DFT results

Calculations on the aqueous reaction HF + [BF3(OH)]⁻ → [BF4]⁻ + H2O (undissociated molecules at 1 mol/L in pure water, no explicit solvent) with LC-ωPBE-D3(BJ)/SMD//B3LYP-D4 (remark: ωB97M-V favors borates' fluorination far too much, to judge by measurements; the continuum hydrates HF too weakly) yield a reaction Gibbs energy Δ<sub>r</sub>G at 25 °C of -48.9 kJ mol⁻¹.
With PBE0-D3(BJ)/SMD//B3LYP-D4, we obtain for the conversion of H<sub>2</sub>O and SiH(GeH<sub>3</sub>)<sub>3</sub> to SiH(OH)(GeH<sub>3</sub>)<sub>2</sub> and GeH<sub>4</sub> in an aqueous medium (undissociated molecules at 1 mol/L in pure water, no explicit solvent) (remark: checked against only a few measurements) a reaction Gibbs energy Δ<sub>r</sub>G at 25 °C of -32.9 kJ mol⁻¹.
With DLPNO-CCSD(T)/CBS//B3LYP-D4 plus ωB97M-V/SMD solvation, we obtain for the conversion of HBr and InCl<sub>2</sub>(AsH<sub>2</sub>)(H<sub>2</sub>O) to AsH<sub>3</sub> and InBrCl<sub>2</sub>(H<sub>2</sub>O) in an aqueous medium (undissociated molecules at 1 mol/L in pure water, no explicit solvent) (remark: checked against only a few measurements) a reaction Gibbs energy Δ<sub>r</sub>G at 25 °C of -45.9 kJ mol⁻¹.
With PBE0-D3(BJ)/SMD//B3LYP-D4, we obtain for the Si(NH<sub>2</sub>)<sub>4</sub> + H<sub>2</sub>SO<sub>4</sub> reaction leading to NH<sub>3</sub> + Si(NH<sub>2</sub>)<sub>3</sub>(OS(O)<sub>2</sub>(OH)) in an aqueous medium (undissociated molecules at 1 mol/L in pure water, no explicit solvent) (remark: checked against only a few measurements) a reaction Gibbs energy Δ<sub>r</sub>G at 25 °C of -130.3 kJ mol⁻¹.
With ωB97M-V/C-PCM//B3LYP-D4, we obtain for the aqueous process that converts HCl + Y(OH)<sub>2</sub>(OYF<sub>2</sub>(H<sub>2</sub>O))(H<sub>2</sub>O) to YF<sub>2</sub>Cl(H<sub>2</sub>O) + Y(OH)<sub>3</sub>(H<sub>2</sub>O) (undissociated molecules at 1 mol/L in pure water, no explicit solvent) (remark: checked against only a few measurements) a reaction Gibbs energy Δ<sub>r</sub>G at 25 °C of -23.8 kJ mol⁻¹.
With DLPNO-CCSD(T)/CBS//B3LYP-D4 plus ωB97M-V/SMD solvation, we obtain for the conversion of CH<sub>3</sub>C(O)OOH and SiHF(OH)<sub>2</sub> to CH<sub>3</sub>COOH and SiF(OH)<sub>3</sub> in an aqueous medium (undissociated molecules at 1 mol/L in pure water, no explicit solvent) (remark: checked against only a few measurements) a reaction Gibbs energy Δ<sub>r</sub>G at 25 °C of -457.4 kJ mol⁻¹.
Calculations on the aqueous reaction H2O + S(GeH3)(GeH2OH) → GeH2(OH)2 + SH(GeH3) (undissociated molecules at 1 mol/L in pure water, no explicit solvent) with ωB97M-V/C-PCM//B3LYP-D4 (remark: checked against only a few measurements) yield a reaction Gibbs energy Δ<sub>r</sub>G at 25 °C of 5.1 kJ mol⁻¹.
With DLPNO-CCSD(T)/CBS//B3LYP-D4 plus ωB97M-V/SMD solvation, we obtain for the aqueous reaction HF + SiH2(OH)(SiH3) → SiH2F(SiH3) + H2O (undissociated molecules at 1 mol/L in pure water, no explicit solvent) (remark: checked against only a few measurements; the continuum hydrates HF too weakly) a reaction Gibbs energy Δ<sub>r</sub>G at 25 °C of -31.8 kJ mol⁻¹.
Calculations on HCl + Hf(OH)<sub>3</sub>(OHf(OH)<sub>3</sub>) → HfCl(OH)<sub>3</sub> + Hf(OH)<sub>4</sub> (in water) (undissociated molecules at 1 mol/L in pure water, no explicit solvent) with r²SCAN-D4/SMD//B3LYP-D4 (remark: checked against only a few measurements) yield a reaction Gibbs energy Δ<sub>r</sub>G at 25 °C of -37.0 kJ mol⁻¹.
Calculations on the aqueous reaction SiHF(SiH3)2 + H2O2 → H2O + SiF(OH)(SiH3)2 (undissociated molecules at 1 mol/L in pure water, no explicit solvent) with r²SCAN-D4/SMD//B3LYP-D4 (remark: checked against only a few measurements) yield a reaction Gibbs energy Δ<sub>r</sub>G at 25 °C of -428.9 kJ mol⁻¹.
With DLPNO-CCSD(T)/CBS//B3LYP-D4 plus ωB97M-V/SMD solvation, we obtain for the conversion of HF and SiF(NH<sub>2</sub>)<sub>3</sub> to NH<sub>3</sub> and SiF<sub>2</sub>(NH<sub>2</sub>)<sub>2</sub> in an aqueous medium (undissociated molecules at 1 mol/L in pure water, no explicit solvent) (remark: checked against only a few measurements; the continuum hydrates HF too weakly) a reaction Gibbs energy Δ<sub>r</sub>G at 25 °C of -86.1 kJ mol⁻¹.
Calculations on HF + Mo(O)<sub>2</sub>(OH)(OMo(O)<sub>2</sub>(OH)) → Mo(O)<sub>2</sub>F(OH) + Mo(O)<sub>2</sub>(OH)<sub>2</sub> (in water) (undissociated molecules at 1 mol/L in pure water, no explicit solvent) with DLPNO-CCSD(T)/CBS//B3LYP-D4 plus ωB97M-V/SMD solvation (remark: checked against only a few measurements; the continuum hydrates HF too weakly) yield a reaction Gibbs energy Δ<sub>r</sub>G at 25 °C of 0.5 kJ mol⁻¹.